Ti5Rh3 in P63/mcm, neutral Rh vacancy, 32-atom cell, Ti-rich / DFT-LDA (remark: doubtful: it includes the strain energy of another functional's geometry) / formation energy: 1.91 eV
Fr2ScInCl6 (110) in No. 225, 11.6 Å film / HSE / surface energy: 0.12 J/m²
In4Al4P3As5 in No. 8, Mg atom occupying an In lattice site (Mg_In) (site 2 of 4), 1 in 8 / r²SCAN / substitution energy: 0.10 eV
NbPtGe in No. 62 / GGA-PBEsol / volume: 15.7 Å³ per atom
Hf3Rh2CuGaAl2 in No. 8, neutral Hf vacancy (V_Hf) (site 2 of 2), 27-atom cell / r²SCAN / density of states within about 0.4 eV of the Fermi level: 0.454 states/eV per atom
In4AlP4Sb (010) in No. 44, 8.4 Å film / N12 / electron affinity: 3.65 eV
NbAu (110) in No. 123, 10.0 Å film / PET-OMat-S (machine-learned potential) / surface energy: 1.70 J/m²
MgCd4O5 in No. 87 / GGA-PBEsol / density of states within about 0.4 eV of the Fermi level: 0.185 states/eV per atom
Ca3SnSe4 (110) in No. 123, 5.9 Å film / SCAN+rVV10 / ionization potential: 4.41 eV
BaH2Sn2O4 in No. 11, Pb atom occupying a Ba lattice site (Pb_Ba), 1 in 4 / SOGGA11-X / calculated widest gap near the Fermi level: 4.333 eV / calculated gap between filled and empty levels: 4.333 eV
ScInS2 (11-20) in No. 194, 5.5 Å film / GGA-PBEsol / electron affinity: 3.54 eV
monoclinic V6C5 in No. 12 / PET-MAD-S 1.6 (machine-learned potential) / lowest optical phonon at the zone centre (negative if imaginary): 201.9 cm⁻¹
modified spinel zinc silicate, Pb atom occupying a Zn lattice site (Pb_Zn) (site 3 of 3), 1 in 8 / DFT-LDA / calculated widest gap near the Fermi level: 1.769 eV / calculated gap between filled and empty levels: 1.769 eV [experimental value: undoped Zn2SiO4 (willemite, R-3): band gap = 5.4 eV]
CdPSe2S in No. 12, two-dimensional structure, 1 layer / r2SCAN+D3(BJ)-ATM / mean electron effective mass: 0.23 electron masses
Al2BAs3 (100) in No. 119, 9.4 Å film / GGA-PBEsol / work function: 4.81 eV
MoSi7C8 in P3m1 / revTPSS (remark: doubtful: it includes the strain energy of another functional's geometry) / formation energy: -0.21 eV per atom
TiNb2C in No. 31 / PET-MAD-S 1.6 (machine-learned potential) / shear modulus (Hill average): 74.34 GPa / Young's modulus (Hill average): 193.4 GPa / highest zone-centre vibration of the computed cell: 689.7 cm⁻¹ / energy of mixing from Nb3C and Ti3C in the Pmmn structure: 1.219 meV/atom / Poisson's ratio (Hill average): 0.301 / longitudinal speed of sound in a polycrystal: 6.148 km/s
Ti3CrTe8 in R-3m, neutral Te vacancy (next to 1 Cr and 2 Ti), 24-atom cell / HSE12s / net spin moment of the cell: 6.502 μB / largest spin moment on one atom: 3.779 μB
Ti2VAu in No. 131, W atom occupying a Ti lattice site (W_Ti), 1 in 16 / GGA-PBEsol / substitution energy: 0.84 eV
IrIn2O6 in Pnnm, (100) surface, 10.0 Å film / GGA-PBEsol / work function: 6.33 eV
Hf2IrSi2 in No. 71 / PET-MAD-S 1.6 (machine-learned potential) / lowest optical phonon at the zone centre (negative if imaginary): 107.7 cm⁻¹
CuPt-ordered In2PAs in R3m, (11-20) surface, 4.2 Å film / r²SCAN / ionization potential: 5.47 eV
YBr3 (yttrium bromide) in No. 148, two-dimensional structure, 1 layer / rVV10 / mean electron effective mass: 1.17 electron masses
NbPtS2Se2 in Pm, sheet, 2 layers / r2SCAN+D3(BJ)+SOC (remark: doubtful) / work function: 5.15 eV